r2SCAN+rVV10 run on Pb2Bi2Te5 (10-10) surface (space group P-3m1), terminated by Te (out of BiTe2), with BiTe (out of BiTe2) and Pb2Te beneath finished: work function φ = 4.70 eV
r2SCAN run on Cu3Au-type Pt3Zn (111) surface, Pt3Zn-terminated, with Pt3Zn beneath finished: work function φ = 5.19 eV
r2SCAN run on Mn5GaSe8 (111) surface (space group F-43m), Mn-terminated, with 3 Se beneath finished: work function φ = 5.85 eV
r2SCAN run on Ca2MnIr3 (space group R-3m), (10-11) surface, ending in half a plane of Ir over Ca finished: work function φ = 2.69 eV
r2SCAN run on V3Sn (110) surface (space group Pm-3n), terminated by 2 Sn, with 2 V beneath finished: work function φ = 4.67 eV
r2SCAN+rVV10 run on Ag2MnAlSe4 (101) surface (space group I-4), terminated by half a plane of Ag, with Se beneath finished: work function φ = 5.83 eV
r2SCAN run on NdOs2Si2 (101) surface (space group I4/mmm), terminated by half a plane of Nd, with Os beneath finished: work function φ = 3.35 eV
r2SCAN+rVV10 run on LaYbSe3 (001) surface (space group Cmcm), LaSe-terminated, with Se beneath finished: work function φ = 4.47 eV
r2SCAN run on Ca2InGaN2 (110) surface (space group P4mm), Ca2InGaN2-terminated, with Ca2InGaN2 beneath finished: work function φ = 3.42 eV
r2SCAN run on TiV2Se4 (space group C2/m), (20-1) surface, ending in Se over VSe finished: work function φ = 4.71 eV
r2SCAN run on pyrochlore Lu2V2O7 (331) surface (space group Fd-3m), terminated by LuVO4 (out of Lu3VO4), with 2 O beneath finished: work function φ = 3.67 eV
r2SCAN run on ScCo6Ge6 (space group P-62m), (10-11) surface, ending in half a plane of Sc over Ge finished: work function φ = 4.10 eV
r2SCAN run on 21R-SiC (10-11) surface (space group R3m), C-terminated, with Si, C, Si and C beneath finished: work function φ = 4.85 eV; vs experiment: SiC (phase not stated): work function 3.5 eV (thermionic emission)
r2SCAN+rVV10 run on Ge2SbS3 (001) surface (space group P2_1/m), Ge-terminated, with S beneath finished: work function φ = 4.70 eV
r2SCAN run on CaSc4Pd5 (space group P4/mmm), (101) surface, ending in Sc over Pd finished: work function φ = 3.56 eV
r2SCAN run on TaW7 (101) surface (space group P4/mmm), terminated by 2 W, with 2 W and 2 W beneath finished: work function φ = 4.25 eV
r2SCAN run on SrMg4Au (101) surface (space group Pmma), Mg-terminated, with Sr beneath finished: work function φ = 3.13 eV
r2SCAN+rVV10 run on MnRhBi3 (space group Cmmm), (130) surface, ending in Bi over Bi and Rh finished: work function φ = 3.99 eV
r2SCAN run on Pd2Si (100) surface (space group Pnma), Pd-terminated, with Pd and 2 Si beneath finished: work function φ = 4.72 eV; vs experiment: Pd2Si (P-62m): work function 5.1 eV (approximate mid-value of reported values)
r2SCAN run on Sr2CaPd4Sb3 (space group P-4m2), (112) surface, ending in Sb over Pd finished: work function φ = 3.64 eV
r2SCAN run on LaPd4In2 (001) surface (space group I4/mmm), terminated by 2 In, with LaPd4 beneath finished: work function φ = 4.18 eV
r2SCAN run on Cu12Sb3AsS16 (010) surface (space group Amm2), terminated by half a plane of Cu8S8, with Cu4Sb3AsS8 beneath finished: work function φ = 5.35 eV
r2SCAN run on Ba2LuO4 (space group I4/mmm), (001) surface, ending in O over Ba finished: work function φ = 3.69 eV
r2SCAN run on YAg2Zn3 (10-10) surface (space group P6/mmm), Ag-terminated, with 2 Zn beneath finished: work function φ = 3.90 eV
r2SCAN run on ZrMn6Sn6 (10-11) surface (space group P6/mmm), terminated by 2 Sn, with 3 Mn beneath finished: work function φ = 4.39 eV
r2SCAN run on Ag4Cu3F10 (102) surface (space group I4/mmm), CuF2-terminated, with AgF, AgF, CuF2 and AgF beneath finished: work function φ = 5.51 eV
r2SCAN run on Zr2CuSb3 (101) surface (space group P-4m2), Sb-terminated, with Cu beneath finished: work function φ = 4.69 eV
r2SCAN run on B2 PdCu (110) surface (space group Pm-3m), PdCu-terminated, with PdCu beneath finished: work function φ = 5.03 eV
r2SCAN run on Co3ZnGa2 (100) surface (space group P4/mmm), terminated by half a plane of ZnGa2, with 3 Co beneath finished: work function φ = 4.29 eV
r2SCAN run on Tb3Co11B4 (space group P6/mmm), (10-11) surface, ending in TbCo3B over Co finished: work function φ = 3.86 eV
r2SCAN run on GdRhSi (001) surface (space group Pnma), terminated by half a plane of Si, with half a plane of Rh, half a plane of Rh, half a plane of Si and Gd beneath finished: work function φ = 3.93 eV
r2SCAN run on Sr2PrCu2GaO7 (space group Ima2), (310) surface, ending in Cu over Sr finished: work function φ = 3.59 eV